crystal, symmetry, case, functional, remark, result
diamond (C), -, "O–Be complex (O_C–Be_C), charge state 0", r²SCAN, such values missed their lab check; one k-point can split like atoms by about 0.3 eV, "average initial-state C 1s core-level shift (CLS, binding-energy scale) from pristine bulk for 2 atoms in the shell 2.0 Å from the defect center, lower in value of the shell's 2 environments -2.69 eV; mean C 1s BE shift vs. defect-free bulk in the initial-state approximation (3 atoms 2.0 Å from the defect centre, higher-valued of 2 groups at this distance) 2.32 eV; initial-state C 1s BE shift vs. pristine bulk (one atom, 2.1 Å from defect center) -2.67 eV; initial-state C 1s BE shift vs. the perfect crystal (avg. of 2 atoms, 2.6 Å from defect center) 0.40 eV; average initial-state C 1s core-level shift (CLS, binding-energy scale) from pristine bulk for 3 atoms in the shell 3.2 Å from the defect center, lower in value of the shell's 2 environments -0.57 eV; mean C 1s BE shift vs. defect-free bulk in the initial-state approximation (3 atoms 3.2 Å from the defect centre, higher-valued of 2 groups at this distance) 0.59 eV"
amorphous SiO₂ with free OH at a surface density of 1.4 groups/nm², -, "one impact of a neutral 25 eV Ne atom, impacting along the normal, with in-plane distances of 0.34 Å from O (0.6 Å below the surface top) and 1.46 Å from Si (1.2 Å below the surface top), at 0 K", r2SCAN molecular dynamics, "the total energy wasn't well conserved; one trajectory, not a mean; a learned potential made the glass", maximum E_recoil over all O atoms of the slab 16.56 eV; maximum E_recoil over all Si atoms of the slab 1.03 eV; maximum E_recoil over all H atoms of the slab 0.58 eV
reaction Al(CH3)2(Cp)* → Al(CH₃)₂* + (Cp)* on Al/Ru-terminated RuAl(110), -, -, harmonic transition-state theory on rev-vdW-DF2, "this method missed its lab check on barriers; an adsorbate's ring lies on the surface, and has nearly left its metal; further bonds break past the saddle", log10(kf/s⁻¹) at 200 °C 9.5; log10(kf/s⁻¹) at 300 °C 10.3; log10(kf/s⁻¹) at 400 °C 10.9
the reaction 2 Al(CH3)3(g) + WO2Cl2(g) → W(s) + 2 AlCl(g) + 2 CO(g) + 3 H2(g) + 4 CH3(g), -, -, CCSD(T) with measured sublimation enthalpies, -, ΔH_rxn(298 K) 11.18 eV
Si, -, "N–S complex (Nᵢ–S_Si), charge 0, spin 1/2, about Cs symmetry, nucleus: Si with 4 Si at 2.36 to 2.37 Å, 5.91 Å from the atom with the most spin, mean of 2 alike", HSE06, the cell is far too small for this state; the isotropic part lacks core polarization, isotropic hyperfine constant a(²⁹Si) -20.7 MHz; silicon-29 dipolar hyperfine coupling constant (A∥ − A_iso)/2 -0.60 MHz
a bilayer of GaSe-type GaInS2 (S-Ga-In-S from the bottom) in AbbA AbbA stacking, -, "sites lettered from the bottom, anions in capitals", LDA, not checked against measurements, ΔE vs. AbbA BccB stacking 63.89 meV per unit cell; spacing of the atomic planes bounding the van der Waals gap 3.645 angstrom; potential step (top vacuum minus bottom vacuum) -710.4 mV
reaction H2* → 2 H* on Si-terminated tetragonal WSi2(112) precovered with 14.5 Si per nm², -, slab cell with a surface area of 1.24 nm², r2SCAN+rVV10//rev-vdW-DF2, the same calculation in rev-vdW-DF2 missed its lab check on clean surfaces' barriers; the surface itself rearranges; the layer rearranges into a lower form than its reference; an adsorbed state may be short-lived; the search may have missed a lower arrangement of the layer, activation barrier relative to the adsorbed reactant 0.52 eV
uncovered (0001) face of ruthenium, -, "band of the bend of CH bonded to two C and Ru (mixed with the C-C stretch of CH bonded to two C and Ru; the highest in wavenumber of 6 such; 2 modes per cell) at the reacting site before the step C5H5* → C5H4* + H* (earlier: Cp is adsorbed alone), 1.0 nm² per periodic cell", rev-vdW-DF2, not checked against measurements, infrared intensity per cell for polarization perpendicular to the surface 0.0 km/mol
amorphous gallium-zinc oxide (1:5 Ga:Zn), -, "O atom (of a hydroxyl; neighbours Zn at 1.92 Å (which has 4 O), Zn at 2.07 Å (4 O), Zn at 2.09 Å (4 O); H at 0.997 Å; 1.0 Å from the defect) at interstitial H (charge +1; as a hydroxyl; nearest metals Zn at 2.3 Å, Zn at 2.4 Å, Zn at 2.5 Å, Zn at 2.7 Å and Zn at 3.0 Å), convolved with a 1 eV broadening function, energies calibrated on the observed peak of ZnO", r2SCAN with a full core hole, not checked against measurements; a learned potential made the glass, absolute height of the 1st of 2 peaks in the oxygen K-edge absorption spectrum 1.49 Mb; absolute height of the 2nd of 2 peaks in the oxygen K-edge absorption spectrum 0.44 Mb
amorphous indium-gallium oxide (2:1 In:Ga), -, "In atom (bonded to 6 O; 3.59 Å from the defect) at an O vacancy (charge 0; the missing O was bonded to 2 In and 1 Ga; nearest metals Ga at 1.6 Å, In at 1.9 Å, In at 2.6 Å, Ga at 3.1 Å and In at 3.6 Å)", HSE06 on r2SCAN geometries, "such values missed their lab check, which had only other elements; a learned potential made the glass", quadrupole coupling constant C_Q of ¹¹⁵In 294 MHz
amorphous indium-gallium oxide (1:5 In:Ga), -, "Ga atom (bonded to 5 O; 2.43 Å from the defect) at interstitial H (charge -1; as a hydroxyl; nearest metals Ga at 2.4 Å, In at 2.6 Å, Ga at 2.6 Å, Ga at 2.9 Å and In at 3.2 Å)", LAK on r2SCAN geometries, "such values missed their lab check; a learned potential made the glass; metals trap two of the electrons, and in HSE06 such forms are almost never as stable as charge +1; includes a lasting rearrangement of the glass", ⁷¹Ga quadrupole coupling constant (C_Q) 12.1 MHz
Pt(111) surface with a 1/4 ML (2×2) oxygen overlayer in fcc hollow sites, -, "C atom (in C8H10O2Ru; bonded to O and Ru, and to Pt of the surface; one of 2 alike) of the adsorbed product of the step Ru(dmbd)(CO)3 → Ru(dmbd)(CO)2* + CO* (dmbd = 2,3-dimethylbutadiene), adsorbed at a surface density of 0.94 × 10¹⁴ per cm²", PBEsol ΔSCF on r2SCAN+rVV10 geometries, "its lab check passed, but had no case like this; the program warned about the relaxation's electronic state; the product may have lower forms", BE(C 1s) relative to the Fermi edge with single-line experimental calibration 285.72 eV
Al₃O₃N with an amorphous structure, -, "reaction Al-N + NH3 → Al-NH2 + H-N of one molecule with one Al-N bond, at one 1.88 Å bond picked for a low transition state and for a low product, with the attacked Al bonded to 4 O and 1 N, and the leaving N to 4 Al at angles of 89°, 109° and 110° to the bond", r2SCAN+rVV10, this method missed its lab check on reaction energies; a learned potential made the glass; other bonds change too; the search is unsure in glasses with a metal; the attacked bond doesn't fully break, "reaction energy ΔE referenced to the isolated molecule and the bare glass, negative if favorable -1.05 eV"
amorphous SiO_x (x = 1.5) in a supercell of composition Si₄₄O₆₆, -, "reaction Si-O + NH3 → Si-NH2 + H-O of one molecule with one Si-O bond, one site picked for a low-lying product, d(Si–O) = 1.63 Å, ∠Si–O–Si = 153°, attacked Si bound to 4 O, leaving O to 2 Si", r2SCAN+rVV10, this method missed its lab check on reaction energies; the glass is a bond-switching model, reaction Gibbs energy at 25 °C and 1 bar partial pressure of each gas 0.50 eV; reaction Gibbs energy at 400 °C and 1 bar partial pressure of each gas 1.09 eV; reaction Gibbs energy at 900 °C and 1 bar partial pressure of each gas 1.83 eV
amorphous gallium-zinc oxide (1:1 Ga:Zn), -, "O atom (bonded to 1 Ga and 3 Zn at 1.87 to 2.12 Å), defect-free, melt-quenched sample 8", r2SCAN with semicore states, such values missed their lab check; a learned potential made the glass, ¹⁷O quadrupolar coupling constant C_Q 2.43 MHz
beta-Si₃N₄, P6₃/m, "Ge–C complex (Ge_Si–C_Si), charge -1, spin 1/2, about C1 symmetry, nucleus: Si with 4 N at 1.72 to 1.74 Å, 2.49 Å from the atom with the most spin", HSE06, the isotropic part lacks core polarization, isotropic hyperfine constant a(²⁹Si) -60.2 MHz; silicon-29 dipolar hyperfine coupling constant (A∥ − A_iso)/2 -3.38 MHz
amorphous indium-zinc oxide (1:2 In:Zn), -, "O atom (neighbours Zn at 1.98 Å (which has 4 O), Zn at 2.01 Å (3 O), In at 2.14 Å (6 O), In at 2.15 Å (6 O); 2.64 Å from the defect) at an O vacancy holding one H (charge -1; as H on metal; the missing O was bonded to 4 Zn; nearest metals Zn at 1.7 Å, Zn at 1.7 Å, Zn at 1.9 Å, Zn at 2.3 Å and Zn at 3.2 Å)", HSE06 on r2SCAN geometries, "such values missed their lab check; a learned potential made the glass; it may ionize in a larger cell; metals trap two of the electrons, and in HSE06 such forms are almost never as stable as charge +1", ¹⁷O quadrupolar coupling constant C_Q 1.94 MHz; ηQ 0.44
HCHO* → CH₂* + O* on Cp-precovered Rh(111) (1.9 Cp/nm²), -, slab cell with a surface area of 1.57 nm², optB88-vdW//rev-vdW-DF2, the same calculation in rev-vdW-DF2 missed its lab check on clean surfaces' barriers, activation barrier relative to the adsorbed reactant 1.08 eV; activation energy of the reverse reaction from the separately adsorbed products 1.24 eV
TS of the protolysis SiHCl(NH₂)₂(g) + NH₃(g) → SiH(NH₂)₃(g) + HCl(g), -, reaction step 2 of 2 on the singlet potential energy surface, ωB97X-D3(BJ), -, d(Si–Cl) for the bond broken by the reaction 3.46 angstrom; Si-Cl MBO (bond broken on reaction) 0.06; d(H–N) for the bond broken by the reaction 1.34 angstrom; H-N MBO (bond broken on reaction) 0.37; r(Si–N) for the bond made in the reaction 1.79 angstrom; Si-N MBO (bond formed on reaction) 0.96
H⁺ bound to O at the 180° (110) domain wall in orthorhombic Pca2_1 Hf₀.₅Zr₀.₅O₂, -, "in-register polar layers, opposite tetragonal pattern on each side, c-axis alternating cation layers, defect charge +1, non-polar parent-cell position (0.25, 0.75, 0.25), 3-fold-coordinated O site, 1 defect/74 Å² of wall", HSE06 on r2SCAN+rVV10 geometries, "not checked against measurements; uncorrected for its images' field, which can attract the wall", "defect–wall interaction energy, with attraction counted as positive 0.156 eV; unsigned energy difference of the defect between the two domains 0.001 eV"
cubic Y₂O₃, Ia3̄, "Zr–Al complex (Zr_Y–Al_Y), lowest-energy structure taken separately for each charge", DD-r2SCAN, "the supercell may bias an open shell's anisotropy; unreliable, as a carrier is only weakly bound; not checked against measurements", "(dE_f/dε_∥)_min over orientations, (001) biaxial strain, tension positive, q = 0 63 meV/%; maximum dE_f/dε over defect orientations for biaxial tensile strain in the (001) plane, charge state 0 221 meV/%; strain derivative of the defect formation energy for uniaxial stress along [110] (tensile strain positive), charge state 0, minimum over defect orientations -25 meV/%; strain derivative of the defect formation energy for uniaxial stress along [110] (tensile strain positive), charge state 0, maximum over defect orientations 136 meV/%"
reaction Si3H8* → SiH3SiH2* + SiH3* on Ni-terminated δ-Ni2Si(100) (axes b < a < c) precovered with 2.9 CH2CHCH2 per nm², -, slab cell with a surface area of 1.05 nm², harmonic transition-state theory on rev-vdW-DF2, "this method missed its lab check on clean surfaces' barriers; the layer rearranges into a higher form than its reference, and a lower one may exist", "base-10 logarithm of the reaction probability per incident gas molecule at 300 °C, if not blocked by the layer 0.0"
monoclinic ZrO₂, -, "Mn interstitial (Mnᵢ), most stable configuration on the diffusion path", r²SCAN, a rival form or path lies close; the supercell may bias an open shell's anisotropy; not checked against measurements, "algebraically smallest eigenvalue of Pij, the elastic dipole tensor, in the +2 charge state with EF at the valence-band edge (positive if the crystal expands) 3.2 eV; intermediate principal double-force moment of the defect (elastic dipole, positive = expansive), charge +2, Fermi level at the top of the valence band 8.7 eV; maximum eigenvalue of the elastic dipole tensor Pij for q = +2 and EF = E_VBM (positive = expansive) 13.8 eV"
glassy InGaZnO₄, -, "O atom (bonded to 2 In and 2 Zn; 3.74 Å from the defect) at an O vacancy with one H 2.2 Å away (charge -1; as H on metal; the missing O was bonded to 1 Ga and 2 Zn; the metals nearest to the vacant site are Zn at 1.6 Å, Ga at 1.7 Å, Zn at 1.7 Å, Zn at 2.7 Å and Zn at 3.3 Å)", HSE06 on r2SCAN geometries, "such values missed their lab check; a learned potential made the glass; it may ionize in a larger cell; metals trap two of the electrons, and in HSE06 such forms are almost never as stable as charge +1", ¹⁷O quadrupolar coupling constant C_Q -3.23 MHz
6.3 O per nm² adsorbed on Ge(100)-(2×1) with both atoms of every dimer singly capped by H, -, "reaction H2O(g) → O(surface) + H2(g), 1.28 nm² slab cell", rev-vdW-DF2//r2SCAN+rVV10, "r2SCAN+rVV10 missed its lab check on metals; a rebuilt layer, which a real surface needn't reach", ΔEr averaged over coverage from 0 to this value -0.19 eV
"In-Ga-Zn oxide (amorphous, 10:1:1 metal atomic ratio)", -, "O atom (neighbours In at 2.12 Å (which has 6 O), In at 2.15 Å (5 O), In at 2.20 Å (6 O), In at 2.27 Å (5 O)), defect-free, melt-quenched sample 7", LAK ΔSCF on r2SCAN geometries, not checked against measurements; a learned potential made the glass, XPS chemical shift ΔEb of the O 1s level relative to its mean in the defect-free film -0.08 eV
amorphous In-Ga-Zn oxide (In:Ga:Zn = 1:1:4), -, "Zn atom (bonded to 4 O and 1 H; to 4 O without the defect; 2.17 Å from the defect) at interstitial H (charge -1; as H on metal; nearest metals Zn at 1.9 Å, In at 1.9 Å, Zn at 2.2 Å, Zn at 2.5 Å and Zn at 3.2 Å)", r²SCAN, such values missed their lab check; a learned potential made the glass; usually not the lowest form at this charge; includes a lasting rearrangement of the glass, ⁶⁷Zn NQCC (C_Q) -10.9 MHz; ηQ 0.86
elementary step AlI₂(ads) + CuCl(ads) → AlClI₂(ads) + Cu(ads) on θ-CuAl₂(101) (Al/Cu termination), -, -, RPBE//rev-vdW-DF2, "the saddle is only one stage's, and another may be higher; DFT didn't follow the whole path", activation energy relative to the separately adsorbed reactants 0.17 eV
"In-Ga-Zn oxide (amorphous, 1:3:2 metal atomic ratio)", -, "O atom (bonded to 1 Ga and 2 Zn; 3.18 Å from the defect) at an O vacancy with one H 3.8 Å away (charge -1; as H on metal; the missing O was bonded to 3 Ga; the metals nearest to the vacant site are Ga at 1.4 Å, In at 2.1 Å, Zn at 2.4 Å, Ga at 3.3 Å and Ga at 3.4 Å)", LAK on r2SCAN geometries, "such values missed their lab check; a learned potential made the glass; metals trap two of the electrons, and in HSE06 such forms are almost never as stable as charge +1", ¹⁷O quadrupolar coupling constant C_Q 5.44 MHz
A-La₂O₃, -, "vacancy–F complex (V_O–F_O), lowest-energy structure taken separately for each charge", r²SCAN, the spin is unsure; the supercell may bias an open shell's anisotropy; not checked against measurements, "change in formation energy per unit tensile biaxial strain in the (001) plane for charge state -3 with the Fermi level at the valence band maximum -316 meV/%; rate of change of the formation energy with uniaxial-stress tensile strain along [100], q = -3, Fermi energy at the valence band edge, lowest value over orientations -72 meV/%; max. dE_f/dε over orientations (uniaxial stress ∥ [100], tensile ε > 0, q = -3, EF = E_VBM) -45 meV/%"
additional O atom in a-Zr₄₁Si₁₁N₄₈, -, "in one cell, at the most stable site, with nearby atoms Si 1.71, Zr 2.16, Zr 2.17 Å away", r²SCAN, "a most stable site has a host atom moved to another place, and a lower one may have been missed; a learned potential made the glass", partial charge on oxygen from Bader analysis -1.55 e; O partial volume (approx.) 17.8 Å^3; maximum atomic displacement in the host (occurring for Si) 4.18 angstrom
AlN, P63mc, "cleavage on the (11-22) plane, wurtzite structure, a corrugated cut whose sides interlock by 0.31 Å, with Al outermost on one side and N on the other", PBEsol on rescaled r2SCAN geometries, "not checked against measurements; may depend on the slab's thickness; this cut was chosen for its relaxed work, and a flat one may break fewer bonds", sum of the unrelaxed surface energies of the two cleavage faces (γ1 + γ2) 8.58 J/m²